When Sr<sub>4</sub>Fe<sub>3</sub>O<sub>10</sub> [I4/mmm, #139] is calculated with r2SCAN, the incompressibility is 145 GPa.
When Cd<sub>6</sub>FeO<sub>8</sub> [I4/mmm, #139] is calculated with r2SCAN, the incompressibility is 134 GPa.